{"formula": "wet chemical oxidation of the Si-Si bond in silicon (cluster model SiH₂F-SiH₃) by aqueous ClO⁻", "case": "with 3 extra water molecules treated explicitly, 1 mol L⁻¹ etchant, oxidation via a multistep mechanism", "xc": "ωB97M-V/C-PCM//B3LYP-D4", "remark": "this method missed its lab check; no saddle was found, so a constrained structure stands in for it", "Gibbs free energy of the first transition state (Si-O bond formation) relative to the separated reactants at 25 °C [kJ mol⁻¹]": 37.3}
{"formula": "rhombohedral LaAlO₃", "case": "cobalt atom occupying an aluminum lattice site, net charge 0 e", "xc": "DFT-r2SCAN", "⟨q_Bader⟩ over 6 O atoms at 1.9 Å from the defect centre [e]": -1.37, "⟨q_Bader⟩ over 8 La atoms at 3.3 Å from the defect centre [e]": 2.15, "⟨q_Bader⟩ over 2 Al atoms at 3.8 Å from the defect centre [e]": 2.52}
{"formula": "C", "sg": "Fd-3m", "case": "Mg on C's site next to Sn on C's site, charge -1, spin 1/2, about C1 symmetry, nucleus: C with 3 C at 1.49 to 1.53 Å and 1 Mg at 2.00 Å, 2.14 Å from the atom with the most spin", "xc": "r2SCAN on HSE06 geometries", "remark": "in a test radical the isotropic part was over 25% off the all-electron value", "isotropic HFCC for ¹³C [MHz]": 179, "b(¹³C) (where A∥ = a + 2b) [MHz]": 35.4}
{"formula": "a-InGaZnO₄ (cooling rate 270 K/ps)", "case": "O atom (neighbours Ga at 1.84 Å (which has 4 O), Ga at 1.91 Å (4 O), Zn at 2.00 Å (4 O); 3.77 Å from the defect) at an O vacancy holding one H (charge 0; as H on metal; the missing O was bonded to 1 In, 1 Ga and 1 Zn; nearest metals Ga at 1.3 Å, Zn at 2.2 Å, In at 2.3 Å, In at 3.1 Å and Ga at 3.5 Å)", "xc": "LAK on r2SCAN geometries", "remark": "a learned potential made the glass; it may ionize in a larger cell; this form is never the stable one in HSE06", "integrated s spin density within the atom's PAW sphere [electrons]": 0.005, "n_p↑ − n_p↓ within the atomic PAW sphere [electrons]": 0.032}
{"formula": "alpha-Al2O3", "sg": "R-3c", "case": "interstitial Fe, net spin 3 μB at charge +1 and 2 μB at charge 0", "xc": "DFT-r2SCAN", "remark": "this method missed its lab check", "donor level (+/0) above E_v [eV]": 5.66, "donor level (+/0) below E_c [eV]": 1.49}
{"formula": "elementary step RuF₅* + B* ⟶ RuF₄* + BF* on B-precovered Ru(0001) at 23.6 B per nm²", "case": "supercell area of 1.02 nm²", "xc": "optB88-vdW//rev-vdW-DF2", "remark": "the same calculation in rev-vdW-DF2 missed its lab check on clean surfaces' barriers; the layer has a lower arrangement that the search missed; the surface itself rearranges; the search may have missed a lower arrangement of the layer; only an estimate, as no saddle converged", "transition-state energy relative to that on the clean surface, both referenced to the gas phase [eV]": -1.15}
{"formula": "α-quartz SiO₂", "sg": "No. 154", "case": "complex formed by a tin atom occupying a silicon lattice site and interstitial hydrogen, total magnetic moment 0 μB for q = +1 and 1 μB for q = 0", "xc": "HSE06 + one-dimensional multiphonon theory", "remark": "depends on where the coupling is taken; such values missed their lab check badly, and real capture can be far faster", "σ_p (direct multiphonon, 300 K, q = 0) [cm²]": 1.1e-23, "σ_p (direct multiphonon, 150 K, q = 0) [cm²]": 2.9e-24, "σ_p (direct multiphonon, 450 K, q = 0) [cm²]": 5.2e-23, "hole trapping coefficient at 300 K via direct multiphonon emission, trap charge state 0 prior to capture [cm³/s]": 6.3e-17, "activation energy of the hole capture cross section near 300 K for charge state 0 [eV]": 0.08}
{"formula": "cubic Y₂O₃", "case": "calcium atom occupying an yttrium lattice site, on Y bonded to 6 O at 2.28 Å on average, magnetization 1 μB per cell at charge 0 and 0 μB per cell at charge -1", "xc": "DD-r2SCAN", "remark": "the same atoms are lower as another defect; from an extrapolated curve; such values missed their lab check", "Franck–Condon relaxation energy in charge state 0 after a vertical transition from charge state -1 [eV]": 1.21, "Huang–Rhys factor in charge state 0, starting from the geometry of charge state -1": 33}